WHfO4 (I41md, #109) was studied in TPSS, where its density of states N(E) averaged over approximately EF ± 0.4 eV equals 0.385 states/eV per atom.

Within AM05, In4CoMn3 (P4/mmm, #123) is found to have a density of states N(E) averaged over approximately EF ± 0.2 eV of 0.693 states/eV per atom, a spin polarization near EF of -21.00 % and a largest local magnetic moment (spin contribution) of 3.003 μ_B.